Calculated properties

Compound	Symmetry	Method	net magnetization [μB per atom]
Ni<sub>9</sub>Cu<sub>2</sub>Zn	P4/mmm, #123	r2SCAN meta-GGA	0.4